Calculated properties

compound, space group, theory, remark, magnetic moment [μB per atom]
MgGe3Te4, R-3m, r2SCAN+rVV10, -, 0.00
Cs2SmReN4, Pmn2_1, r²SCAN, 4f moments left out, 0.00